First-principles data

Crystal  Symmetry  Method  Calculated energy gap [eV]
Au1 In5 Sc1  P4/mmm  r2SCAN+D3(BJ)-ATM  0.00